Formula  Functional  Remark  Segregation energy from the same defect in bulk Al3Sc (negative if bound) [eV]
diffusion of the pair of substitutional Mn and a vacancy on Al sites along the Σ5 (210)[001] symmetric tilt grain boundary in L12 Al3Sc  DFT-r2SCAN  not checked against measurements  -1.48